Calculated properties

| Compound | Case | Functional | Remark | Result |
|---|---|---|---|---|
| thermal ALD of NiAl on Al-terminated NiAl(100) from Ni(CH2CHCH2)2, then Al(N(CH3)2)3, then H2 | doses: 10 Pa for 2 s then 100 Pa for 10 s then 100 Pa for 10 s, with 5 s purges | a mean-field microkinetic model on r2SCAN+rVV10//rev-vdW-DF2 (worse than guessing on published processes) | this model missed its lab check; growth from the precursor alone may be false; the model has no sink for the precursor's carbon, so any that stays limits growth; no growth of NiAl, with solid C favoured; that may be false, as this functional puts deposition too far uphill; the co-reactant alone keeps depositing its own metal; not yet steady | net growth per cycle (GPC) of Al at 400 °C 0.15 atoms/nm²; net growth per cycle (GPC) of Ni at 400 °C 0.0050 atoms/nm² |
| thermal ALD of RuAl on Al/Ru-terminated RuAl(110) from RuCp2, then Al(CH3)3 | doses: 10 Pa for 2 s then 100 Pa for 10 s, with 5 s purges | a mean-field microkinetic model on r2SCAN+rVV10//rev-vdW-DF2 (worse than guessing on published processes) | this model missed its lab check; the model has no sink for the precursor's carbon, so any that stays limits growth; the slab's lower magnetic state isn't used; no growth of RuAl, with solid C favoured; that may be false, as this functional puts deposition too far uphill | net growth per cycle (GPC) of Al at 100 °C 0.00 atoms/nm²; net growth per cycle (GPC) of Ru at 100 °C 0.00 atoms/nm²; net growth per cycle (GPC) of Al at 200 °C 0.00 atoms/nm²; net growth per cycle (GPC) of Ru at 200 °C 0.00 atoms/nm²; net growth per cycle (GPC) of Al at 300 °C 0.00 atoms/nm²; net growth per cycle (GPC) of Ru at 300 °C 0.00 atoms/nm² |
| thermal ALD of ZrAl3 on Al-terminated D023-ZrAl3(110) from Zr(N(CH3)2)4, then Al(CH3)3 | doses: 10 Pa for 2 s then 100 Pa for 10 s, with 5 s purges | a mean-field microkinetic model on RPBE//rev-vdW-DF2 (worse than guessing on published processes) | this model missed its lab check; growth from the precursor alone may be false; the model has no sink for the precursor's carbon, so any that stays limits growth; saturation is unsure, as dense layers rebuild the surface; no growth of ZrAl3, with solid C favoured; that may be false, as this functional puts deposition too far uphill | net growth per cycle (GPC) of Al at 200 °C 0.00 atoms/nm²; net growth per cycle (GPC) of Zr at 200 °C 0.00 atoms/nm² |
| thermal ALD recipe for RhAl on RhAl(110) (Al/Rh termination, pulse 1: Rh(acac)3, pulse 2: Al(C2H5)3) | doses: 10 Pa for 2 s then 100 Pa for 10 s, with 5 s purges, acac: acetylacetonate | a mean-field microkinetic model on rev-vdW-DF2 (worse than guessing on published processes) | this model missed its lab check; the model has no sink for the precursor's carbon, so any that stays limits growth; no growth of RhAl, with solid Al2O3 favoured; that may be false, as this functional puts deposition too far uphill; the co-reactant alone keeps depositing its own metal | net growth per cycle (GPC) of Al at 400 °C 0.089 atoms/nm² |
| thermal ALD of Ni2Al3 on Al-terminated Ni2Al3(10-11) from Ni(acac)2, then Al(CH3)2Cl, then H2 | doses: 10 Pa for 2 s then 100 Pa for 10 s then 100 Pa for 10 s, with 5 s purges, acac: acetylacetonate | a mean-field microkinetic model on RPBE//rev-vdW-DF2 (worse than guessing on published processes) | this model missed its lab check; the precursor already loosens a ligand as it lands; the model has no sink for the precursor's carbon, so any that stays limits growth; saturation is unsure, as dense layers rebuild the surface; the cycles deposit an excess of the co-reactant's metal, with solid Al2O3 favoured; the co-reactant alone keeps depositing its own metal | net growth per cycle (GPC) of Al at 300 °C 5.8 atoms/nm²; net growth per cycle (GPC) of Ni at 300 °C 0.00 atoms/nm² |